Calculated properties

Yb (#225) by DFT-r2SCAN → imaginary part of the interband dielectric function at 0.5 eV 67, imaginary part of the interband dielectric function at 0.75 eV 42, imaginary part of the interband dielectric function at 1 eV 26, imaginary part of the interband dielectric function at 1.25 eV 22, imaginary part of the interband dielectric function at 1.5 eV 20, imaginary part of the interband dielectric function at 2 eV 17
Sc4HfAu5 (#123) by DFT-r2SCAN → average partial charge on scandium by Bader partitioning 1.66 e, average partial charge on hafnium by Bader partitioning 1.65 e, average partial charge on gold by Bader partitioning -1.66 e
ordered ScRhGa0.5Al1.5 (#8) by DFT-r2SCAN → bare Drude plasma energy 4.54 eV, minimum Drude plasma frequency over polarization directions 4.35 eV, lowest plasmon energy ħω_pl 15.62 eV, −ε′/ε″ (633 nm) 0.23, opaque-surface solar absorptance α_sol 40 %, VLT (10 nm film) 31 %
Na2LiLaCl6 (#146) by r²SCAN+rVV10 → hole effective mass mh* in the (001) plane 11 m₀, hole effective mass along c 6.1 m₀
Y4RuBi (#15) by DFT-r2SCAN → magnetisation μ0M 0.022 T, spin polarization of the density of states at the Fermi level 2 %
CaMg5S6 (C2/m) by DFT-HSE06 → calculated Eg (direct) 4.53 eV, calculated energy gap including spin-orbit interaction 4.10 eV
CaMg2PtAl3Ge2 (Amm2) by DFT-r2SCAN → CIE L* 79, a* -2, CIE 1976 b* coordinate 1, C*ab 2
Cs2NbBrCl6 (#2) by r²SCAN+rVV10 shifted to the HSE06 gap → 589 nm refractive index for polarization 49° off the c-axis 0.95, refractive index at 589 nm in a direction 26° from the b axis 1.43, refractive index for 589 nm light polarised at an angle of 18° to the a-axis 2.02